formula, symmetry, case, theory, surface energy σ [J m⁻²]
Pd2PtFe9(0001) slab, "P-3m1, #164", slab thickness = 6.4 Å, PBEsol, 2.23